Calculated properties

DFT-r2SCAN run on intermetallic LiNbIr6(331) surface (Fm-3m) finished: specific surface energy = 2.59 J m⁻²